Simulation summary

rhombohedral CO2 (space group R-3m, rhombohedral)
functional: BSE on r2SCAN
linear dichroism in C K-edge XAS: 26.30 Mb
E_CBM − E_peak for the first C K-edge XANES peak (BSE): 7.6 eV

orthorhombic CHOF3 (space group Cmc21, orthorhombic)
functional: BSE on r2SCAN
linear dichroism in C K-edge XAS: 29.20 Mb
E_CBM − E_peak for the first C K-edge XANES peak (BSE): 5.2 eV